Calculated properties

According to transition-state theory on rev-vdW-DF2//r2SCAN+rVV10 (no better than guessing on published processes), the initial uptake of HfCl4 after the inhibitor 3-hexyne (100 Pa; a layer with a one-molecule gap in each cell wherever it stays) on bare Cu(111) versus amorphous Ta2O5 with 4.7 OH per nm² (precursor at 10 Pa) (remark: this method missed its lab check on sticking probabilities; first steps on ideal surfaces, not a film's selectivity; one patch of a glass that a learned potential made; the limits are for a further step that takes 1 s or no time; the slab has a lower form; this approach missed its lab check on selectivity; uptake on Ta2O5 may be too high) has a lower limit of log10 of the uptake rate on Cu(111) over that on Ta2O5 (150 °C) of -8.8, a lower limit of log10 of the uptake rate on Cu(111) over that on Ta2O5 (350 °C) of -11.1, a upper limit of log10 of the uptake rate on Cu(111) over that on Ta2O5 (150 °C) of 0.0 and a upper limit of log10 of the uptake rate on Cu(111) over that on Ta2O5 (350 °C) of -0.1.